We ran RPBE on LiNi4Cu7 (space group P4mm) (face: (1 1 3)) (remark: on (113)) and found that its DFT-RPBE potential of zero charge (pzc) is -0.57 V and its Cdl (RPBE) is 17.1 μF/cm².